Simulation summary

diamond cubic elemental silicon, substitutional Pd, charge -1, spin 1/2, about C1 symmetry, nucleus: Si with 3 Si at 2.34 to 2.37 Å and 1 Pd at 2.35 Å, 2.35 Å from the atom with the most spin by r²SCAN on HSE06 geometries (remark: not the lowest state that a search found; the ground state is unsure; rough, as it's sensitive to the k-mesh; the isotropic part lacks core polarization) => isotropic ²⁹Si hyperfine parameter A_iso -130 MHz, axial spin-dipolar term b of the ²⁹Si A-tensor (A∥ = a_iso + 2b) -18.8 MHz
β-Si3N4 [P63/m], interstitial Si, charge -1, spin 1/2, about Cs symmetry, nucleus: Si with 1 N at 2.08 Å and 1 Si at 2.28 Å, part of the defect and with the most spin by HSE06 (remark: the isotropic part lacks core polarization) => isotropic ²⁹Si hyperfine parameter A_iso 15.7 MHz, axial spin-dipolar term b of the ²⁹Si A-tensor (A∥ = a_iso + 2b) -81.3 MHz
4H-carborundum [No. 186], B–N defect pair (B_{C}–N_{C}), 4H polytype, charge +1, spin 1/2, on the hexagonal site of C and the quasi-cubic site of C, about C1 symmetry, nucleus: Si with 2 C at 1.87 Å, 1 N at 1.91 Å and 1 B at 1.92 Å, 1.92 Å from the atom with the most spin by HSE06 (remark: the isotropic part lacks core polarization) => isotropic ²⁹Si hyperfine parameter A_iso 20.8 MHz, axial spin-dipolar term b of the ²⁹Si A-tensor (A∥ = a_iso + 2b) -0.80 MHz